* CrTiCoSi in F-43m: r2SCAN (remark: doubtful) isotropic Poisson ratio (VRH) 0.354, aggregate compressional wave velocity V<sub>P</sub> 6.261 km/s, polycrystalline shear wave velocity 2.978 km/s, Θ<sub>D</sub> (elastic) 424.5 K
* calcium aluminum niobium oxide (Ca<sub>2</sub>AlNbO<sub>6</sub>) in Fm-3m: PBEsol isotropic Poisson ratio (VRH) 0.257, aggregate compressional wave velocity V<sub>P</sub> 8.650 km/s, polycrystalline shear wave velocity 4.950 km/s, Θ<sub>D</sub> (elastic) 731.5 K
* VIrPb intermetallic in F-43m: PBEsol isotropic Poisson ratio (VRH) 0.410, aggregate compressional wave velocity V<sub>P</sub> 3.992 km/s, polycrystalline shear wave velocity 1.561 km/s, Θ<sub>D</sub> (elastic) 196.9 K
* TaRuIrAl intermetallic in Pmmm: PBEsol isotropic Poisson ratio (VRH) 0.324, aggregate compressional wave velocity V<sub>P</sub> 5.292 km/s, polycrystalline shear wave velocity 2.698 km/s, Θ<sub>D</sub> (elastic) 367.9 K
* Al<sub>2</sub>Co<sub>3</sub>RhNi<sub>2</sub> intermetallic in Fmmm: PBEsol isotropic Poisson ratio (VRH) 0.338, aggregate compressional wave velocity V<sub>P</sub> 6.012 km/s, polycrystalline shear wave velocity 2.973 km/s, Θ<sub>D</sub> (elastic) 440.1 K
* CsTaF3 in Pm-3m: SevenNet-l3i5 (machine-learned potential) isotropic Poisson ratio (VRH) 0.367
* Ba2ScTiO6 in Fm-3m: LDA isotropic Poisson ratio (VRH) 0.271, aggregate compressional wave velocity V<sub>P</sub> 6.918 km/s, polycrystalline shear wave velocity 3.877 km/s, Θ<sub>D</sub> (elastic) 546.9 K
* Mo<sub>2</sub>PtNi intermetallic in Cmmm: PBEsol isotropic Poisson ratio (VRH) 0.298, aggregate compressional wave velocity V<sub>P</sub> 5.872 km/s, polycrystalline shear wave velocity 3.152 km/s, Θ<sub>D</sub> (elastic) 435.4 K